* Hf4VN4 (I4/m): r2SCAN formation energy -1.62 eV/atom
* CsTl2Bi2Br9 (P-3m1): r²SCAN+rVV10 formation energy -1.04 eV/atom
* monoclinic digallium triselenide: r²SCAN+rVV10 formation energy -0.69 eV/atom [experimental value: Ga2Se3 (phase not stated): formation enthalpy -406 kJ/mol]
* Mn₃Ni₉In₃Al (No. 221): r2SCAN formation energy -0.22 eV/atom
* Te17Se12 (P1): r²SCAN+rVV10 formation energy 0.00 eV/atom
* LiTbS₂ (No. 166): r²SCAN+rVV10 formation energy -2.13 eV/atom
* Sr16Ge7RuO32 (P1): r²SCANh formation energy -2.67 eV/atom
* MgSb₄Te₇ (No. 164): optB86b-vdW formation energy -0.24 eV/atom